Calculated properties

formula; case; functional; remark; result
interstitial hydrogen near the interface between SiO₂ and Si(110); z = 4.4 Å into a-SiO₂ (z = 0 at interface 1), nearest bonded atoms 1 O at q = +1 and 1 Si at q = -1; DFT (r2SCAN); "one site in one model; one charge is only metastable; its rebonding leaves an atom further out short of a bond; the same calculation in HSE06 missed its lab check"; energy of the 0/-1 charge transition level above the valence-band maximum of silicon -0.73 eV
interstitial H near the interface of Hf0.5Zr0.5O2/SiO2 on Si(001); 1.3 Å into the amorphous SiO2 from interface 1, the upper (001) face of Si against SiO2, bonded to 1 Si at charge +1, bonded to 1 Si at charge -1; HISS; "one site in one model; its rebonding leaves an atom further out short of a bond; not converged with the cell's size; its depth differs with its charge; the same calculation in HSE06 missed its lab check"; energy of the 0/-1 charge transition level above the valence-band maximum of silicon 0.90 eV
interstitial H near the interface of HfO₂/SiO₂ on Si(001); depth 1.4 Å in a-SiO₂ from interface 1, top Si(001) face/SiO₂, binds to 2 Si in charge state +1 and to 1 Si in charge state -1; DFT (r2SCAN); "one site in one model; its rebonding leaves an atom further out short of a bond; the same calculation in HSE06 missed its lab check"; energy of the 0/-1 charge transition level above the valence-band maximum of silicon 0.64 eV
a Si vacancy with added 2 H near the interface of HfO2 on Si(001); 3.1 Å into the Si from interface 1, the upper (001) face of Si against HfO2; TASK; "one site in one model; one charge is only metastable; the passivant doesn't stay bonded at the defect; includes a wider rearrangement of the stack; its depth differs with its charge; the same calculation in HSE06 missed its lab check"; "energy of the +3/+2 charge transition level above the valence-band maximum of silicon 1.17 eV; energy of the +2/+1 charge transition level above the valence-band maximum of silicon -1.36 eV"
substitutional S at the N dangling-bond site (two Si back-bonds) close to the interface of Si₂N₂O and Si(001); 0.4 angstroms inside the Si₂N₂O (amorphous) from interface 1; hybrid DFT (HSE06); "one site in one model; a metastable level; the defect moves or rebonds away from this site; a nearby site is lower; a lower state of another sort isn't counted; includes a wider rearrangement of the stack; its depth differs with its charge; this method missed its lab check"; energy of the +2/+1 charge transition level above the valence-band maximum of silicon 0.83 eV
a regular Si-Si bond with added H and F near the interface of Si4O5N2 on Si(001); 1.0 Å into the Si from interface 1; HISS; "one site in one model; a metastable level in HSE06; its rebonding leaves an atom further out short of a bond; the defect moves or rebonds away from this site; the same calculation in HSE06 missed its lab check"; energy of the +2/+1 charge transition level above the valence-band maximum of silicon 0.82 eV
interstitial hydrogen near the interface between Al₂O₃ and Si(001); interface 2 (lower (001) face of Si, against Al₂O₃), 7.9 Å into the Si, coordinated by 2 Si in charge state +1 and by 1 Si in charge state -1; HISS; "one site in one model; a metastable level in HSE06; the same calculation in HSE06 missed its lab check"; energy of the 0/-1 charge transition level above the valence-band maximum of silicon 0.99 eV
N vacancy close to the Si(001)/Si₃N₄ interface; 0.3 angstroms inside the Si₃N₄ (amorphous) from interface 1; DFT (r2SCAN); "one site in one model; one charge is only metastable; the defect moves or rebonds away from this site; the carrier is trapped on other atoms nearby; the same calculation in HSE06 missed its lab check"; energy of the +1/0 charge transition level above the valence-band maximum of silicon 3.69 eV
interstitial H near the interface of ZrO2/SiO2 on Si(001); 1.6 Å into the amorphous ZrO2 from interface 3, the second interface of SiO2 with ZrO2, bonded to 1 O at charge +1, bonded to 2 Zr at charge -1; HISS; "one site in one model; its depth differs with its charge; the same calculation in HSE06 missed its lab check"; energy of the +1/-1 charge transition level above the valence-band maximum of silicon 0.88 eV